Computed values

* SbTe (Fm-3m): PET-OMAD-S (machine-learned potential) formation energy 0.0 eV/atom
* Ga2 In1 Ni6 (C2/m): DFT-PBEsol (remark: without LO-TO splitting) highest zone-center phonon 261 cm-1
* IrSnS4 (P2/m): r2SCAN+D3(BJ) mean distance from the S site to its first shell of neighbours 2.454 Å
* Al1 As4 B1 In2 (Amm2), lattice fixed to that of In2AlBP4: DFT-PBEsol reflectance at 589 nm 36.56 %, refractive index at 589 nm 3.893, extinction coefficient at 589 nm 0.778, refractive index at 193 nm 1.224, extinction coefficient at 193 nm 2.698
* Tl2NiCl5 (I4mm): DFT (LDA) volume 24 Å³/atom
* Re1 Se7 Te1 W3 (P3m1): DFT-PBEsol density of states within about 0.4 eV of the Fermi level 0.204 states/eV per atom
* Mo1 Ni7 (Fm-3m), biaxially strained by -3% in the (001) plane: EAM (force field) volume 11 Å³/atom
* ZrSn3Se8 (P-3m1): SCAN+rVV10 volume 26 Å³/atom
* As1 Mg2 P7 (P1): DFT-HSE06 longest distance from Mg to its first shell of neighbours 2.927 Å
* Al8 Ir1 Ni2 Pt1 W4 (Fmm2): LAK density of states within about 0.4 eV of the Fermi level 0.446 states/eV per atom
* F6 In1 Zn1 (R-3), -1.2% uniaxial deformation along [0001]: DFT-r2SCAN lattice constant a 5.143 Å, lattice constant c 13.83 Å, density 4.625 g/cm³, mean distance to the nearest neighbour 1.954 Å, shortest distance from In to its first shell of neighbours 2.073 Å, longest distance from In to its first shell of neighbours 2.073 Å
* Ba1 O4 Sn1 Sr1 (Cmcm): HLE16 (remark: doubtful) hole mass (harmonic mean over directions) 1.940 m_e
* Mo3 Se6 Te2 Ti1 (Imm2), under an applied pressure of 8 GPa: vdW-DF-cx density of states within about 0.4 eV of the Fermi level 0.389 states/eV per atom
* Al5 N3 O3 (Pmm2): HSE12 theoretical band gap 5.5 eV
* Cl6 Mg2 Pb1 (P-31m), biaxially strained by -1.5% in the (0001) plane: DFT-PBEsol electron effective mass 0.82 m_e
* Ag1 Mg1 Y2 (Amm2): DFT-r2SCAN density of states within about 0.2 eV of the Fermi level 1.241 states/eV per atom, mean Fermi velocity 2.507 10⁵ m/s, energy relative to the P4/mmm structure 93.78 meV/atom